HfZrVTiO₈ (space group Pm) by DFT-PBE (remark: doubtful: it includes the strain energy of another functional's geometry) → energy of mixing ΔE_mix (reference states: HfZr₂TiO₈ and HfV₂TiO₈, both in space group Pm) 8.070 meV atom⁻¹